rhombohedral TiZr<sub>4</sub> (R-3m)
functional: HSE06
density of states within about 0.2 eV of the Fermi level: 1.422 states/eV per atom

rhombohedral MgZn<sub>3</sub>S<sub>2</sub>Se<sub>2</sub> (R-3m)
functional: PBEsol
remark: without LO-TO splitting
highest zone-center phonon frequency: 314 cm⁻¹

trigonal HfPtS<sub>4</sub> (P-3m1), biaxially strained by -1% in the (0001) plane
functional: LDA
volume: 18.9 Å³ per atom

InGaPSb (P3m1)
functional: r2SCAN
density: 5.110 g/cm³
mean distance to the nearest neighbour: 2.565 Å
lattice constant a: 4.225 Å
lattice constant c: 7.089 Å
mean distance from the P site to its 4 nearest neighbours: 2.534 Å

Hf2TiFe6Sn3 (Immm)
functional: PET-OMat-S (machine-learned potential)
bulk modulus: 177 GPa

hexagonal niobium digermanide (NbGe<sub>2</sub>) (P6<sub>2</sub>22)
functional: PBEsol
remark: doubtful: the average over energy may be far from the value at the Fermi level itself, and can even change the other way
density of states within about 0.2 eV of the Fermi level: 0.414 states/eV per atom

cubic La<sub>3</sub>AlS (Pm-3m)
functional: PBEsol
lowest optical phonon at the zone centre (negative if imaginary): 38.46 cm⁻¹

monoclinic SnPbSi<sub>2</sub>O<sub>8</sub> (P2/m)
functional: PBEsol
remark: doubtful
static dielectric constant: 16.2

trigonal H<sub>2</sub>As<sub>2</sub>ZrO<sub>6</sub> (P-3)
functional: LDA
volume: 12.2 Å³ per atom

orthorhombic CsMgAgTe<sub>2</sub> (Cmme)
functional: r2SCAN+D3(BJ)
mean electron effective mass: 0.35 electron masses

monoclinic Na<sub>2</sub>NiPd<sub>2</sub> (C2/m)
functional: HISS
remark: doubtful
volume: 20.3 Å³ per atom

tetragonal Au<sub>6</sub>TaNbS<sub>8</sub> (P-4m2)
functional: r2SCAN
formation energy: -0.41 eV per atom

cubic AuCaBi
functional: SCAN
density of states within about 0.2 eV of the Fermi level: 0.105 states/eV per atom

tetragonal Na<sub>2</sub>ZnSnS<sub>4</sub> (I-42m)
functional: vdW-DF3-opt2
hole mass (harmonic mean over directions): 1.605 m_e

tetragonal MoVFeAl (P4mm)
functional: mBEEF
remark: doubtful
net magnetic moment: 0.72 μB per atom

monoclinic Cs<sub>3</sub>Bi<sub>3</sub>Se<sub>5</sub>S (Cm)
functional: r2SCAN
highest zone-centre vibration of the computed cell: 198.0 cm⁻¹
energy of mixing from CsBiSe2 and CsBiS2 in the R3m structure: 1.676 meV/atom